Calculated properties

When ordered MgZnSn0.5Si0.5O4 in Imm2 is calculated with PBEsol+D3(BJ) (remark: doubtful), the hole conductivity effective mass (directional harmonic mean) is 1.339 mₑ.
When ordered In0.5Ga0.5AlO3 in Cm is calculated with DFT (PBEsol), the hole conductivity effective mass (directional harmonic mean) is 2.992 mₑ.
When an ultrathin sheet of Janus SSeSn in P3m1 (2-layer) is calculated with rev-vdW-DF2, the hole conductivity effective mass (directional harmonic mean) is 0.403 mₑ.
We ran SCAN on a sheet of CdZnCl2Br2 in Cm (1 layer) and found that its hole conductivity effective mass (directional harmonic mean) is 0.893 mₑ.
When anti-Ruddlesden–Popper Bi2Ca4O is calculated with PBEsol+D3(BJ), the hole conductivity effective mass (directional harmonic mean) is 0.167 mₑ.
When ordered Mg0.25Hg0.25Cd0.5Te in I-4 is calculated with DFT (LDA), the hole conductivity effective mass (directional harmonic mean) is 0.160 mₑ, the Hill shear modulus is 12.75 GPa, the isotropic Young's modulus in the Voigt–Reuss–Hill (VRH) scheme is 35.01 GPa, the frequency of the highest optical mode at Γ in the computed cell is 258.6 cm⁻¹, the MgCdTe2–HgCdTe2 mixing energy (I-42d endmembers as reference) is 3.292 meV/atom and the ν_VRH is 0.373.
We ran DFT (r2SCAN) on AsLi2O12SbSr6 in R-3 and found that its hole conductivity effective mass (directional harmonic mean) is 2.112 mₑ.
When an ultrathin sheet of ordered WS0.5Se1.5 in C2/m (1-layer) is calculated with DFT (LDA), the hole conductivity effective mass (directional harmonic mean) is 0.442 mₑ.